Calculated properties

| formula | symmetry | system | theory | result |
|---|---|---|---|---|
| VOF | P2_1/m | temperature: 300 | r²SCAN+U | four-phonon contribution to the total scattering rate of heat-carrying phonons at 300 K (BTE, r2SCAN+U) 3.6 %; Λ50 (r2SCAN+U phonon BTE, 300 K) 32.2 nm |
| FeSbO4 | I4_1md | temperature: 300 | r²SCAN+U | four-phonon contribution to the total scattering rate of heat-carrying phonons at 300 K (BTE, r2SCAN+U) 2.8 %; Λ50 (r2SCAN+U phonon BTE, 300 K) 75.0 nm |
| Ag4NiCo2MnO8 | P2/m | temperature: 300 | r²SCAN+U | four-phonon contribution to the total scattering rate of heat-carrying phonons at 300 K (BTE, r2SCAN+U) 14.6 %; Λ50 (r2SCAN+U phonon BTE, 300 K) 46.7 nm |
| CuBe2CoO4 (copper beryllium cobalt oxide) | R3m | - | r²SCAN+U | four-phonon contribution to the total scattering rate of heat-carrying phonons at 300 K (BTE, r2SCAN+U) 8.6 % |
| VO (vanadium oxide) | P6_3/mmc | temperature: 300 | r²SCAN+U | four-phonon contribution to the total scattering rate of heat-carrying phonons at 300 K (BTE, r2SCAN+U) 7.9 %; Λ50 (r2SCAN+U phonon BTE, 300 K) 117.3 nm |
| calcite-type VBO3 | - | temperature: 300, grain: 50 | r²SCAN+U | four-phonon contribution to the total scattering rate of heat-carrying phonons at 300 K (BTE, r2SCAN+U) 3.2 %; Λ50 (r2SCAN+U phonon BTE, 300 K) 42.9 nm; normalised phonon thermal conductivity κph/κph,bulk at grain size d = 50 nm and T = 300 K (r2SCAN+U) 51 % |
| Zn3MoO4 (zinc molybdenum oxide) | P-4m2 | temperature: 300 | r²SCAN+U | four-phonon contribution to the total scattering rate of heat-carrying phonons at 300 K (BTE, r2SCAN+U) 18.3 %; Λ50 (r2SCAN+U phonon BTE, 300 K) 44.5 nm; increase in κL for isotopically pure versus natural material at 300 K in r2SCAN+U 8.0 % |
| TiTa2O6 | P42/mnm | temperature: 300 | r²SCAN+U | four-phonon contribution to the total scattering rate of heat-carrying phonons at 300 K (BTE, r2SCAN+U) 7.1 %; Λ50 (r2SCAN+U phonon BTE, 300 K) 35.7 nm |
| Ag2Ni3Mn3FePd(PO4)6 | C2 | temperature: 300 | r²SCAN+U | four-phonon contribution to the total scattering rate of heat-carrying phonons at 300 K (BTE, r2SCAN+U) 14.4 %; Λ50 (r2SCAN+U phonon BTE, 300 K) 6.0 nm |
| LiAlCr4O8 (lithium aluminum chromium oxide) | F-43m | temperature: 300 | r²SCAN+U | four-phonon contribution to the total scattering rate of heat-carrying phonons at 300 K (BTE, r2SCAN+U) 2.7 %; Λ50 (r2SCAN+U phonon BTE, 300 K) 277.2 nm |
| NiPtO3 | R-3 | temperature: 300 | r²SCAN+U | four-phonon contribution to the total scattering rate of heat-carrying phonons at 300 K (BTE, r2SCAN+U) 4.2 %; Λ50 (r2SCAN+U phonon BTE, 300 K) 130.6 nm |
| Cu3WO6 (copper tungsten oxide) | Pa-3 | temperature: 300 | r²SCAN+U | four-phonon contribution to the total scattering rate of heat-carrying phonons at 300 K (BTE, r2SCAN+U) 15.3 %; Λ50 (r2SCAN+U phonon BTE, 300 K) 56.8 nm |
| spinel Ni2GeO4 | - | temperature: 300 | r²SCAN+U | four-phonon contribution to the total scattering rate of heat-carrying phonons at 300 K (BTE, r2SCAN+U) 2.9 %; Λ50 (r2SCAN+U phonon BTE, 300 K) 173.4 nm; increase in κL for isotopically pure versus natural material at 300 K in r2SCAN+U 3.4 % |
| β-TiCl3 | - | - | r²SCAN+U+rVV10 | four-phonon contribution to the total scattering rate of heat-carrying phonons at 300 K (BTE, r2SCAN+U) 28.0 %; Λ50 (r2SCAN+U phonon BTE, 300 K) 16.8 nm |
| Ni2SiO4 spinel | - | temperature: 300 | r²SCAN+U+rVV10 | four-phonon contribution to the total scattering rate of heat-carrying phonons at 300 K (BTE, r2SCAN+U) 2.9 %; Λ50 (r2SCAN+U phonon BTE, 300 K) 130.6 nm |
| Mg4NiO5 (magnesium nickel oxide) | R-3m | temperature: 300 | r²SCAN+U | four-phonon contribution to the total scattering rate of heat-carrying phonons at 300 K (BTE, r2SCAN+U) 7.3 %; Λ50 (r2SCAN+U phonon BTE, 300 K) 22.4 nm; increase in κL for isotopically pure versus natural material at 300 K in r2SCAN+U 8.1 % |
| MgNiO2 (magnesium nickel oxide) | R-3m | temperature: 300 | r²SCAN+U | four-phonon contribution to the total scattering rate of heat-carrying phonons at 300 K (BTE, r2SCAN+U) 6.0 %; Λ50 (r2SCAN+U phonon BTE, 300 K) 47.1 nm; increase in κL for isotopically pure versus natural material at 300 K in r2SCAN+U 6.1 % |
| Ni2TiO4 (nickel titanium oxide) | Fd-3m | temperature: 300 | r²SCAN+U | four-phonon contribution to the total scattering rate of heat-carrying phonons at 300 K (BTE, r2SCAN+U) 4.1 %; Λ50 (r2SCAN+U phonon BTE, 300 K) 144.8 nm |
| triclinic BiNiO3 | - | temperature: 300 | r²SCAN+U | four-phonon contribution to the total scattering rate of heat-carrying phonons at 300 K (BTE, r2SCAN+U) 5.6 %; Λ50 (r2SCAN+U phonon BTE, 300 K) 44.7 nm |
| KCoO2 (potassium cobalt oxide) | P4/nmm | temperature: 300 | r²SCAN+U+rVV10 | four-phonon contribution to the total scattering rate of heat-carrying phonons at 300 K (BTE, r2SCAN+U) 12.0 %; Λ50 (r2SCAN+U phonon BTE, 300 K) 21.2 nm |
| Ni2Pd3O8 | R-3m | temperature: 300 | r²SCAN+U | four-phonon contribution to the total scattering rate of heat-carrying phonons at 300 K (BTE, r2SCAN+U) 5.3 %; Λ50 (r2SCAN+U phonon BTE, 300 K) 46.2 nm; increase in κL for isotopically pure versus natural material at 300 K in r2SCAN+U 2.3 % |
| MnPdPt2O6 (manganese palladium platinum oxide) | Cmmm | temperature: 300 | r²SCAN+U | four-phonon contribution to the total scattering rate of heat-carrying phonons at 300 K (BTE, r2SCAN+U) 8.4 %; Λ50 (r2SCAN+U phonon BTE, 300 K) 136.5 nm |
| HgNiO2 (mercury nickel oxide) | R-3m | temperature: 300, grain: 50 | r²SCAN+U | four-phonon contribution to the total scattering rate of heat-carrying phonons at 300 K (BTE, r2SCAN+U) 9.0 %; Λ50 (r2SCAN+U phonon BTE, 300 K) 61.6 nm; normalised phonon thermal conductivity κph/κph,bulk at grain size d = 50 nm and T = 300 K (r2SCAN+U) 47 % |
| Ac2Cu2O5 (actinium copper oxide) | Pbam | temperature: 300 | r²SCAN+U | four-phonon contribution to the total scattering rate of heat-carrying phonons at 300 K (BTE, r2SCAN+U) 8.5 %; Λ50 (r2SCAN+U phonon BTE, 300 K) 17.8 nm |